Calculated properties

formula  space group  method  calculated bandgap [eV]
KNa5S6  Amm2  HSE06@PBE  1.85